DFT results

fluorinated bixbyite Y2O3(111), with 3.1 bridging F per nm², surface Y atom (bonded to 4 O and 2 F, and to Cl of the adsorbate; 0.9 Å below the adsorbate-free surface's top heavy atom) beside reacted SiMe3Cl (split into C3H9Si (on O) and Cl (on Y)), coverage 0.52 per nm² by r²SCAN ΔSCF on r²SCAN+rVV10 geometries (remark: its lab check passed, but had no case like this; other products may be lower; less sure for a transition metal in a compound) => ΔE_B(Y 3d5/2) relative to the substrate line 0.72 eV, initial-state term of ΔE_B(Y 3d5/2) relative to the substrate line 0.65 eV, core-hole screening contribution to the Y 3d5/2 BE shift relative to the substrate signal 0.07 eV